{"formula": "LiAlW4Si7N16", "sg": "R-3m", "xc": "r2SCAN", "density [g/cm³]": 6.51, "energy above competing phases [meV/atom]": -2, "cohesive energy [eV/atom]": 6.19}
{"formula": "Ba7Cl2F12", "sg": "P-6", "xc": "r2SCAN", "density [g/cm³]": 5.13, "energy above competing phases [meV/atom]": 2, "cohesive energy [eV/atom]": 5.33}
{"formula": "RaIn4Se7", "sg": "Pmn21", "xc": "r2SCAN", "density [g/cm³]": 5.52, "energy above competing phases [meV/atom]": 17, "cohesive energy [eV/atom]": 3.39}
{"formula": "ScBO3", "sg": "Cmcm", "xc": "r2SCAN", "density [g/cm³]": 3.30, "cohesive energy [eV/atom]": 6.99, "experiment": "ScBO3 (calcite, R-3c): density 3.47 g/cm³ (X-ray)"}
{"formula": "Rb3Ag", "sg": "P-3", "xc": "r2SCAN", "density [g/cm³]": 2.07, "cohesive energy [eV/atom]": 1.26}
{"formula": "AuCd2Zn", "sg": "Fm-3m", "xc": "r2SCAN", "density [g/cm³]": 10.98, "energy above competing phases [meV/atom]": 136, "cohesive energy [eV/atom]": 1.79, "states at Fermi level [per eV per atom]": 0.25}
{"formula": "1T-NbSe2", "xc": "r²SCAN+rVV10", "density [g/cm³]": 6.29, "energy above competing phases [meV/atom]": 47, "cohesive energy [eV/atom]": 5.00, "states at Fermi level [per eV per atom]": 0.60, "experiment": "NbSe2 (P63/mmc): density 6.28 g/cm³"}
{"formula": "perovskite ErGaO3", "xc": "r2SCAN", "density [g/cm³]": 8.81, "energy above competing phases [meV/atom]": 28}